rhombohedral BrIPb in R3m, freestanding sheet, 1 monolayer by LDA (remark: doubtful) => conduction band minimum below the vacuum level 4.03 eV
(100) tetragonal ordered SrZr0.5Ti0.5O3 surface in I4/m, slab thickness = 5.6 Å by PBE => conduction band minimum below the vacuum level 1.36 eV
RbCuTe in P4/nmm, (100) surface, 11.8 Å film by HSEsol => conduction band minimum below the vacuum level 2.10 eV
(010) pyrite-type palladium diselenide surface, slab thickness = 6.3 Å by r²SCAN => conduction band minimum below the vacuum level 5.06 eV [expt.: PdSe2 (Pbca): electron affinity 4.35 eV (nanostructure, 10.5 nm thick nanosheet)]
orthorhombic stannous oxide (SnO) in Pmn21, freestanding sheet, thickness of 2 layers by LDA => conduction band minimum below the vacuum level 3.39 eV [expt.: SnO (P4/nmm): electron affinity 3.8 eV (printed film about 4 nm thick, UPS)]
(100) tetragonal copper cadmium germanium selenide surface, slab thickness = 11.5 Å by PBEsol => conduction band minimum below the vacuum level 4.88 eV
(100) monoclinic ordered Zr0.5Ti0.5O2 surface in C2/m, slab thickness = 18.2 Å by PBEsol => conduction band minimum below the vacuum level 4.30 eV
trigonal AuSScSe in P3m1, freestanding sheet, 1 monolayer by rSCAN (remark: doubtful) => conduction band minimum below the vacuum level 4.79 eV
YAgTe2 in P-421m, (100) surface, 10.4 Å film by HSE06 => conduction band minimum below the vacuum level 4.41 eV
monoclinic ordered W0.5Mo0.5O2 in Cm, freestanding sheet, 1 monolayer by PBE => conduction band minimum below the vacuum level 5.49 eV
magnesium metatitanate (MgTiO3), film with its surfaces parallel to the (0001) planes, thickness ~9 Å, Ge replacing the outermost Mg atoms by PBE => conduction band minimum below the vacuum level 3.61 eV
(11-20) rhombohedral ordered K0.5Na0.5I surface in R-3m, slab thickness = 9.4 Å by PBE+D4 => conduction band minimum below the vacuum level 2.07 eV